DFT results

Ti2IrGe2(100) [#12], 8.7 Å thin film
functional: PET-OMat-S (machine-learned potential)
surface energy: 1.54 J/m2

SrMg2InGe(100) [#107], 6.8 Å thin film
functional: r2SCAN+SOC
surface energy: 0.91 J/m2

Cu5Zn2Al(100) [#139], 7.4 Å thin film
functional: HSE12s
remark: doubtful: it includes the strain energy of another functional's geometry
surface energy: 1.33 J/m2

β-MoNi4(100), 8.5 Å thin film
functional: LDA
remark: doubtful: it includes the strain energy of another functional's geometry
surface energy: 3.45 J/m2

pyrite-type ruthenium diselenide(001), 9.0 Å thin film
functional: r²SCAN
surface energy: 1.05 J/m2

RuCu(11-20) [#187], 6.5 Å thin film
functional: MACE-MPA-0 (machine-learned potential)
surface energy: 1.96 J/m2

TiIrCoAl(110) [#99], 4.3 Å thin film
functional: MACE-MPA-0 (machine-learned potential)
surface energy: 1.79 J/m2

GaAl2N2P [P3m1], (11-20) surface, 10.0 Å film
functional: r2SCAN+D3(BJ)
surface energy: 0.88 J/m2